DFT-r2SCAN run on Mg2IrPt9 (space group P4/mmm) finished: formation energy per atom = -0.4 eV/atom
DFT-r2SCAN run on Y4AuTe (space group Pnma) finished: formation energy per atom = -0.8 eV/atom